DFT results

crystal, case, method, remark, initial-state oxygen 1s core-electron binding energy minus its mean value in the film without defects [eV], initial-state O 1s core-level binding energy shift relative to the same atom in the defect-free structure [eV]
amorphous InGaZnO4, "O atom (of a hydroxyl; neighbours Zn at 1.95 Å (which has 4 O), Zn at 2.17 Å (4 O), In at 2.27 Å (6 O); H at 0.972 Å; 0.97 Å from the defect) at interstitial H (charge -1; as a hydroxyl; nearest metals Zn at 2.3 Å, In at 2.4 Å, Zn at 2.4 Å, Zn at 2.5 Å and Zn at 2.8 Å)", r2SCAN meta-GGA, "not checked against measurements; a learned potential made the glass; it may ionize in a larger cell; metals trap two of the electrons, and in HSE06 such forms are almost never as stable as charge +1; includes a lasting rearrangement of the glass; without the cell's charged background, about 0.2 eV higher per unit of positive charge; with the core hole its sign may differ", 1.14, 1.83